Calculated properties

Within PET-MAD-S 1.6 (machine-learned potential), the (11-20) face of InN (5.3 Å film) is found to have a surface energy of 1.53 J/m2.
A sheet of Ge2MoSiO6 was studied in PBEsol, where its work function equals 4.10 eV.
Hg3Zn3Se3Te2S in P31m was studied in PET-OMAD-S (machine-learned potential), where its shear modulus (Hill average) equals 17.75 GPa, its Young's modulus (Hill average) equals 47.80 GPa, its highest zone-centre vibration of the computed cell equals 275.7 cm⁻¹, its energy of mixing from HgZnSeTe and HgZnSeS in the P3m1 structure equals -6.514 meV/atom, its Poisson's ratio (Hill average) equals 0.346 and its longitudinal speed of sound in a polycrystal equals 3.315 km/s.
MgNi in Pm-3m was studied in PBEsol, where its lattice constant a equals 3.009 Å.
Within rev-vdW-DF2, a substitutional Te impurity at the P site in HgCdPCl in Pmm2 (12.5% Te) is found to have a lattice constant a of 4.530 Å, a lattice constant b of 4.613 Å, a lattice constant c of 5.528 Å, a mean distance from the doped site to its 4 nearest neighbours of 2.827 Å and a change in volume per atom of 2.554 %.
The (100) surface of SrZrO3 in Pnma (8.7 Å film) was studied in r2SCAN, where its electron affinity equals 2.02 eV.
A neutral O vacancy (site 5 of 8) in Ti2ZrHfO8 in Pmm2 (24-atom cell) was studied in PBE, where its mean outward shift of the defect site's first shell of neighbours equals 0.037 Å and its largest shift of a host atom equals 0.071 Å.
Within HSE06@PBE, the (100) face of stishovite (SiO2) in P42/mnm (6.3 Å film) is found to have an electron affinity of 3.38 eV. In the lab, SiO2 (phase not stated) shows an electron affinity of 0.9 eV.